Computed values

Within DFT (r2SCAN), TaCo2B2 (I4/mmm, no. 139) is found to have a formation enthalpy of -0.50 eV per atom.
Ba15CaCu8O24 (C2, no. 5) was studied in hybrid DFT (HSE06), where its formation enthalpy equals -2.01 eV per atom.
Pd5Al6 (Immm) was studied in DFT (r2SCAN), where its formation enthalpy equals -0.83 eV per atom.
Within r2SCAN+rVV10, CaRh6Sb4 (P-6m2, no. 187) is found to have a formation enthalpy of -0.61 eV per atom.
BaBiO2(NO3) (Cm, no. 8) was studied in DFT (r2SCAN), where its formation enthalpy equals -1.49 eV per atom.
simmonsite (Na2LiAlF6) was studied in r2SCAN+rVV10, where its formation enthalpy equals -3.47 eV per atom.
Within DFT (r2SCAN), BaPbTi2O6 (I4mm, no. 107) is found to have a formation enthalpy of -2.97 eV per atom.
Within r2SCAN+rVV10, Ca2Mg(CO3)3 (P31c, no. 159) is found to have a formation enthalpy of -2.40 eV per atom.